With r2SCAN+rVV10, we obtain for RuCrSr2O6 (R-3, no. 148) a calculated minimum direct band gap of 0.88 eV.
Calculations on RhLi2F7 (P42/m, no. 84) with HSE yield a calculated minimum direct band gap of 2.08 eV.
Calculations on BaGe2P2 (P42mc) with HSE yield a calculated minimum direct band gap of 1.35 eV.
With r2SCAN+rVV10, we obtain for Be2NaF5 (P321, no. 150) a calculated minimum direct band gap of 7.94 eV.
Calculations on Cs2LuInCl6 (Fm-3m) with HSE yield a calculated minimum direct band gap of 4.23 eV.
With HSE, we obtain for InMgBr3 (Pnma, no. 62) a calculated minimum direct band gap of 2.88 eV.
With HSE, we obtain for Rb3BiO4 (P2/c) a calculated minimum direct band gap of 2.47 eV.
With r2SCAN+rVV10, we obtain for rutile tin(IV) oxide a calculated minimum direct band gap of 1.81 eV. Measurements on it find a band gap of 3.62 eV (rutile, 298 K).